We ran DFT-r2SCAN on Cd3SiO (Imma) and found that its ΔH_f is -0.17 eV/atom.